* ordered W0.8Mo0.2 in Fmmm, orthorhombic: PET-OMAD-S (machine-learned potential) cell volume per atom 15.6 A^3/atom
* NbW3 in Cmmm, orthorhombic, (010) surface, 9.0 Å film: WC work function 4.79 eV
* NbSnS4 in C2/m, monoclinic: PBE+D3(BJ) formation energy -0.76 eV per atom
* PtCuAl4 in I422, tetragonal, neutral antisite Al on the Cu sublattice, 24-atom cell, from the pure elements: PBE defect formation enthalpy ΔHf 0.38 eV
* NaMgVO4 in Cmcm, orthorhombic: rSCAN electron effective mass m* 5.36 m_e
* ordered In0.5Ga0.5As in P3m1, trigonal, (11-20) surface, 10.3 Å film: PBE (remark: doubtful: it includes the strain energy of another functional's geometry) surface energy σ 0.37 J m-2
* gray As, substitutional Bi atom, 1 in 32: PBE+D3(BJ) (remark: doubtful: it includes the strain energy of another functional's geometry) substitutional energy 0.37 eV
* ordered AlP0.2As0.8 in I-4, tetragonal, (100) surface, 8.9 Å film: PBEsol ionization potential 4.82 eV
* B2 ScAg in Pm-3m, cubic: r2SCAN electronic density of states near the Fermi level (within about 0.2 eV) 0.734 states/eV per atom, average Fermi velocity 5.154 10⁵ m/s
* K2NaSb in P63mc: PET-OMAD-S (machine-learned potential) (remark: doubtful: the cell and its end members may not have kept one structure) mixing energy relative to Na3Sb and K3Sb in the P63/mmc structure 34.51 meV per atom
* Ti3MoAl8 in Imm2, orthorhombic: LDA (remark: doubtful: it includes the strain energy of another functional's geometry) formation energy -0.39 eV per atom
* IrPtSi2 in Pmc21, orthorhombic: PET-OMAD-S (machine-learned potential) (remark: without LO-TO splitting) top zone-centre optical mode 438 cm-1
* HfZr2CN2 in Immm, (001) surface, 4.9 Å film: r²SCAN+rVV10 work function 2.60 eV
* BiSbS3 in C2/m, monoclinic, two-dimensional crystal, 1 layer: PBE+D3(BJ) energy of cleavage 0.34 J m-2
* MgCd2Zn3O6 in P31m, trigonal, (10-10) surface, 5.1 Å film: r²SCAN+D4 (remark: doubtful: it includes the strain energy of another functional's geometry) surface energy σ 1.15 J m-2
* Al2B2As3Sb in Cm, monoclinic, (010) surface, 7.4 Å film: SevenNet-l3i5 (machine-learned potential) surface energy σ 0.56 J m-2
* Zr2GaBi in Amm2, orthorhombic, (010) surface, 7.8 Å film: PBE electronic density of states near the Fermi level (within about 0.2 eV) 1.052 states/eV per atom
* quartz (SiO2) in P3221, trigonal, (0001) surface, 16.3 Å film: PBEsol ionization potential 8.38 eV; vs lab value: SiO2 (amorphous): ionisation energy = 9.4 eV
* Mn2VSbTe5 in P3m1, trigonal, two-dimensional crystal, 2 layers: LDA electronic density of states near the Fermi level (within about 0.2 eV) 0.701 states/eV per atom, spin polarization near the Fermi level 45.22 %, maximum spin magnetic moment on a single atom 4.129 μB
* WNbO4 in Cmmm, orthorhombic, (010) surface, 7.0 Å film: PBEsol average nearest-neighbor distance 1.949 Å, slab thickness between the outermost nuclei 6.877 Å, minimum nearest-neighbour distance 1.882 Å
* YSc4N5 in C2/m, monoclinic, S atom occupying a N lattice site (next to 6 Sc), 1 in 15: RPBE computed energy gap between occupied and unoccupied states 0.000 eV
* C15 HfFe2 in Fd-3m: r2SCAN electronic density of states near the Fermi level (within about 0.4 eV) 0.471 states/eV per atom, spin polarization near the Fermi level -2.36 %, maximum spin magnetic moment on a single atom 2.363 μB
* TiZrO4 in P21/c: PBEsol formation energy -3.30 eV per atom; vs lab value: TiZrO4 (Pbcn): formation enthalpy = -2024.1 kJ/mol (298 K)
* KH2N in P21/m, monoclinic, neutral N self-interstitial, 32-atom cell, from the pure elements: PET-OMat-S (machine-learned potential) defect formation enthalpy ΔHf 1.56 eV
* PdNiGeSi in Pmn21, orthorhombic: PET-OMat-S (machine-learned potential) (remark: without LO-TO splitting) top zone-centre optical mode 327 cm-1
* alpha-Zr in P63/mmc, (0001) surface, 10.3 Å film: ADP (force field) surface energy σ 0.89 J m-2; vs lab value: Zr (α (hcp), P63/mmc): mean surface energy = 1.9 J/m²
* Ga2Al2P3Cl3 in C2, monoclinic: PBEsol transverse elastic wave velocity in the polycrystal 3.014 km/s, elastic Debye temperature θD 369.6 K
* Pb6SeSTe4 in Cmmm, orthorhombic: PBE0@PBE computed energy band gap 1.21 eV
* W2B in I4/mcm, V substituting for W, 1 in 16: PBEsol substitutional energy -0.71 eV
* Sn3S4Se2 in C2/m, monoclinic, two-dimensional crystal, 2 layers: PBE+D3(BJ) electron affinity χ 5.22 eV
* PbZnO2 in P21/m, monoclinic, (010) surface, 9.2 Å film: PBEsol (remark: doubtful: the cells may differ in a second way, such as a distortion that only some of them made, so their differences needn't come from the stated change) electron affinity χ 2.85 eV
* NiAl5 in P2/m, monoclinic, (001) surface, 13.1 Å film: r2SCAN (remark: doubtful: the cells may differ in a second way, such as a distortion that only some of them made, so their differences needn't come from the stated change) electronic density of states near the Fermi level (within about 0.2 eV) 0.442 states/eV per atom